Calculated properties

When an unsupported (101) nanosheet comprising 5 cationic layers of t-HfO2 (P42/nmc) (indexed in a 3.6 × 3.6 × 5.2 Å basis, double-sided HF adsorption, 1 per side per 45 Å² cell) is calculated with r2SCAN+rVV10 (remark: not checked against measurements; rough), the energy of a triplet state above the singlet is 5.4 eV.
We ran r2SCAN+rVV10 on an unsupported (112) nanosheet comprising 8 cationic layers of t-ZrO2 (P42/nmc) (hkl for a 3.6 × 3.6 × 5.2 Å cell, 1 O_ads (peroxo) per 37 Å² cell per side) (remark: not checked against measurements; rough) and found that its energy of a triplet state above the singlet is 3.5 eV.